crystal & space group & case & method & remark & result \\
\hline
substitutional In at a site 2.3 Å below the Pt(111) surface & - & - & rev-vdW-DF2 & this method missed its lab check on pure metals & substitution energy (In taken from gaseous InH3 minus 3/2 H2, Pt returned to solid Pt) -3.70 eV; segregation energy (from the like site 4.6 Å deep, negative if this site is favored) -0.27 eV \\
low-density amorphous structure of InGaZnO$_4$ at 5.53 grams per cubic centimetre & - & H on metal at an O vacancy holding one H (charge -1; with two electrons trapped on metals) & r²SCAN & such values missed their lab check, which had only other elements; a learned potential made the glass; some sites may ionize in a larger cell; some sites aren't minima in HSE06; some sites include a lasting rearrangement of the glass; most sites are probably less stable than at charge +1 & size of the quadrupole coupling C_Q of ²H (mean over the 5 sites where it's bonded to 1 In and 1 Ga) 0.068 MHz \\
substrate-free Hf$_{0.5}$Zr$_{0.5}$O$_2$ film with a thickness of 6 cation layers, cut parallel to the (100) plane of the polar Pca21 crystal & - & polarization along the c axis, alternating Hf/Zr layers, coverage of 2 HCl per 26 Å² on each surface & r²SCAN+rVV10 & not checked against measurements & mean bond length of Cl bound to 1 cation (at the polarization's negative face) 2.53 Å; mean Bader charge of Cl bound to 1 cation (at the polarization's negative face) -0.68 e; mean bond length of Cl bound to 2 cations (at the polarization's negative face) 2.66 Å; mean Bader charge of Cl bound to 2 cations (at the polarization's negative face) -0.66 e; mean bond length of O bound to 3 cations (at the polarization's negative face) 2.10 Å; mean Bader charge of O bound to 3 cations (at the polarization's negative face) -1.31 e \\
amorphous oxide with a metal composition of In:Ga:Zn = 1:1:2 & - & O atom (neighbours Zn at 1.97 Å (which has 4 O), Zn at 2.00 Å (4 O), Zn at 2.01 Å (4 O), Zn at 2.03 Å (4 O)), undefected host, quenched structure no. 3, broadening width 1 eV, energies corrected to reproduce the experimental peak in ZnO & r²SCAN with a full core hole & not checked against measurements; a learned potential made the glass & peak cross-section of the O K-edge absorption (1st of 2 peaks) 1.31 Mb; peak cross-section of the O K-edge absorption (2nd of 2 peaks) 0.51 Mb \\
the reaction TiBr2* → TiBr* + Br* on Si-terminated C54-TiSi2(111) & - & - & harmonic transition-state theory on RPBE//rev-vdW-DF2 & - & log10 of the forward rate constant in s⁻¹ (200 °C) 9.3; log10 of the forward rate constant in s⁻¹ (300 °C) 9.8; log10 of the forward rate constant in s⁻¹ (400 °C) 10.2; log10 of the backward rate constant in s⁻¹ (300 °C, per site at unit coverages) 10.2 \\
HfC (hafnium(IV) carbide) & No. 225 & H at a vacancy trap on the C sublattice, C vacancy creation plus H insertion beside 6 Hf, chemical potentials set by H$_2$ gas and pure carbon & r²SCAN+rVV10 on rescaled r²SCAN geometries & not checked against measurements & solution energy (without zero-point energy) 0.56 eV; solution energy (with zero-point energy from r2SCAN) 0.56 eV \\
gas-phase dissociative electron attachment e⁻ + aniline → Ph + NH2⁻ & - & - & CCSD(T)//ωB97X-D3(BJ) & not checked against measurements & thermochemical threshold energy at 0 K 3.68 eV \\
β-Si3N4 & P63/m & B on Si's site next to C on Si's site, charge +1, spin 1, about Cs symmetry, nucleus: N with 3 Si at 1.70 to 1.73 Å, 2.59 Å from the atom with the most spin & HSE06 & - & principal ¹⁴N hyperfine value (smallest in size) 1.05 MHz; principal ¹⁴N hyperfine value (middle in size) 1.15 MHz; principal ¹⁴N hyperfine value (largest in size) 8.11 MHz; core-polarization part of the isotropic ¹⁴N hyperfine coupling -2.16 MHz \\
Ir (iridium) & No. 225 & S interstitial migration & r²SCAN+rVV10 + harmonic transition-state theory on rescaled r²SCAN geometries and vibrations & not checked against measurements; the small cell strains the interstitial, raising its energy; the small cell strains the saddle, raising its energy; most of the impurity would be trapped at vacancies, so a measured diffusivity would be lower & log10 of the diffusivity in m²/s (100 °C) -31.9; log10 of the diffusivity in m²/s (400 °C) -20.5; log10 of the diffusivity in m²/s (800 °C) -15.1; activation energy of diffusion (Arrhenius slope at 400 °C) 1.91 eV; log10 of the diffusion prefactor D0 in m²/s (400 °C) -6.2 \\
monoclinic hafnium(IV) oxide & - & Si at the Hf position, charge q = 0, with off-site relaxation of Si, n$_{def}$ = 1×10²⁰ cm⁻³, avg. over directions & PBEsol (partly with r²SCAN force constants) + T-matrix and Boltzmann transport & the same calculation in r2SCAN missed its lab check; the host's anharmonic force constants fit less well than usual; rough, as an atom is too loosely held to be harmonic & reduction of the lattice thermal conductivity at 300 K 43 %; added thermal resistivity at 300 K 58 m K/kW \\
gas-phase reaction [Ag(NMe2)]2 → 2 Ag(NMe2) & - & - & r²SCAN-D4//PBE0-D3(BJ) & not checked against measurements & dissociation enthalpy at 298 K 181.9 kJ/mol \\
3C-carborundum & No. 216 & In at the C position & HSE06 & a charge may not be stable; not checked against measurements & transition level above valence band (+4/+3) 0.12 eV; transition level below conduction band (+4/+3) 2.11 eV \\
CH$_3$C(O)O* → CH$_2$C(O)O* + H* on Ni(111) & - & - & rev-vdW-DF2 & - & C-H distance in the transition state (breaking bond) 1.53 Å; magnitude of the transition state's imaginary frequency (rigid slab) 841 cm-1; net Bader charge on the adsorbate in the transition state -0.84 e; zero-point correction to the forward barrier -0.19 eV \\
dissociation of adsorbed MoOCl$_4$ into adsorbed MoCl$_4$ and O on C$_2$H$_5$-precovered Mo(110) (3.6 C$_2$H$_5$ per nm²) & - & surface cell area 1.12 nm² & RPBE//rev-vdW-DF2 & the barrier may be too high, as the path starts above the reactants' lowest state; the layer rearranges into a higher form than its reference, and a lower one may exist & energy of the transition state relative to the gas-phase reactant -2.34 eV; energy of the transition state less that on the clean surface, both relative to the gas 1.42 eV \\
alpha-aluminum(III) oxide & - & Ca at the Al position, minimum-energy configuration at every charge state & r²SCAN & the supercell may bias an open shell's anisotropy; not checked against measurements & lowest principal value of the elastic dipole (positive if it expands the crystal) (charge +1, Fermi level at the valence band top) 16.9 eV; middle principal value of the elastic dipole (positive if it expands the crystal) (charge +1, Fermi level at the valence band top) 20.6 eV; highest principal value of the elastic dipole (positive if it expands the crystal) (charge +1, Fermi level at the valence band top) 24.6 eV \\
amorphous SiO$_2$ network & - & one Kr atom, passing through a ring of 7 Si and 7 O at one periodic cell's bottleneck, centred 2.19 Å from the nearest atom of the undisturbed structure, closest contact 2.63 Å between Kr of the gas and O of the glass & r²SCAN on r²SCAN+rVV10 geometries & not checked against measurements; a learned potential made the glass & barrier to permeation (highest point of the easiest path through the glass, relative to the free gas) 2.00 eV; barrier to diffusion (highest point of the easiest path through the glass, relative to the lowest site) 1.91 eV \\
antipolar Pbca phase of Hf$_{0.5}$Zr$_{0.5}$O$_2$ with Pb substituted on 9.38% of the cation sites and 4.69% of the O sites vacant for charge compensation & - & cell and ions relaxed to zero stress, single Zr$_{15}$Hf$_{14}$Pb$_3$O$_{61}$ SQS cell & r²SCAN+rVV10 & - & effective coordination number of O 3.3; mean bond length of O 2.136 Å \\
BN & F-43m & interstitial H, in its lowest form at each charge & HSE06 & not checked against measurements & relaxation volume (charge +1, Fermi level at the valence band top) 4.0 Å³; relaxation volume (charge +1, Fermi level at the conduction band bottom) 4.5 Å³; slope of the formation energy with tensile biaxial strain in the (001) plane (charge +1, Fermi level at the valence band top, minimum over orientations) -173 meV/%; slope of the formation energy with tensile biaxial strain in the (001) plane (charge +1, Fermi level at the valence band top, maximum over orientations) -127 meV/%; slope of the formation energy with tensile strain under uniaxial stress along [110] (charge +1, Fermi level at the valence band top, minimum over orientations) -150 meV/%; slope of the formation energy with tensile strain under uniaxial stress along [110] (charge +1, Fermi level at the valence band top, maximum over orientations) -25 meV/% \\
NiSi thermal ALD (Ni(acac)2 → SiH$_2$Cl$_2$) on Ni/Si-terminated NiSi(111) & - & doses: 10 Pa for 2 s then 100 Pa for 10 s, with 5 s purges, acac: acetylacetonate & a mean-field microkinetic model on rev-vdW-DF2 (worse than guessing on published processes) & this model missed its lab check; growth from the precursor alone may be false; the model has no sink for the precursor's carbon, so any that stays limits growth; some by-products' volatility is assumed; saturation is unsure, as dense layers rebuild the surface; no growth of NiSi, with solid SiO2 favoured; that may be false, as this functional puts deposition too far uphill; not yet steady & net Ni growth per cycle (400 °C) 0.0076 atoms/nm²; net Si growth per cycle (400 °C) 0.037 atoms/nm² \\
electron-impact cracking of RuF4 gas to RuF3⁺ + F + 2e⁻ & - & - & r²SCAN-D4//ωB97X-D3(BJ) & not checked against measurements; a ground state's spin is unsure & thermochemical threshold energy at 0 K 14.31 eV \\
gas-phase dissociative electron attachment e⁻ + AlH(OtBu) → AlH⁻ + OtBu & - & - & CCSD(T)//ωB97X-D3(BJ) & not checked against measurements & thermochemical threshold energy at 0 K 3.33 eV \\
coherent epitaxial Ta film on Ti(0001) & - & - & PBEsol & the same calculation in r2SCAN+rVV10 missed its lab check on wetting; the slab's magnetism may be an artefact & energy per atom to add monolayer 1 from the unstrained bulk metal (negative if it wets) 0.35 eV; energy per atom to add monolayer 2 from the unstrained bulk metal 0.08 eV; change in surface energy from the first monolayer, against the bulk metal 0.77 J/m²; binding energy per atom of the first monolayer against free atoms (positive if bound) 8.58 eV; energy per atom to bury the first monolayer under the substrate's top layer -0.17 eV \\
Ge (Fd-3m) with N on 0.463% of the Ge sites (2.0×10²⁰ cm⁻³) & - & periodic array of neutral dopants, at the undoped r2SCAN lattice, no spin-orbit coupling, conduction band edge taken at L & LAK on r²SCAN geometries & not checked against measurements & magnetic moment per dopant 0.79 μB; magnetic moment on N 0.02 μB; magnetic moment on N's neighbors 0.20 μB \\
(100)-oriented freestanding β-Ga$_2$O$_3$ (C2/m) film 6 cation layers thick & - & indexing cell: 12.2 × 3.0 × 5.8 Å, adsorbates: none & LDA on r²SCAN+rVV10 geometries & not checked against measurements & surface energy (mean of both faces) 0.77 J/m2; energy relative to the bulk β (C2/m) phase 142.4 meV per cation; magnitude of the difference between its faces' vacuum levels 0.00 eV \\